Computed values

Within PBEsol on HSE06 geometries, tantalum on the zirconium site adjacent to a vacant oxygen site in monoclinic ZrO2 (charge 0, spin 1/2, on the O site with 4 Zr at a mean 2.21 Å, about C1 symmetry, nucleus: Zr with 6 O at 2.08 to 2.22 Å, 3.34 Å from the atom with the most spin) (remark: hardly checked against measurements for such a metal; the isotropic part lacks core polarization) is found to have a ⁹¹Zr dipolar hyperfine term T (A∥ = a_iso + 2T) of -3.37 MHz. Within DD-PBE0 on HSE06 geometries, N on O's site next to Zr on Hf's site in monoclinic HfO2 (P21/c) (charge 0, spin 1/2, on the O site with 3 Hf at a mean 2.08 Å, about C1 symmetry, nucleus: Zr with 6 O at 2.04 to 2.25 Å and 1 N at 2.19 Å, part of the defect, 2.19 Å from the atom with the most spin) (remark: this charge is never the stable one; the isotropic part lacks core polarization) is found to have a ⁹¹Zr dipolar hyperfine term T (A∥ = a_iso + 2T) of 0.56 MHz.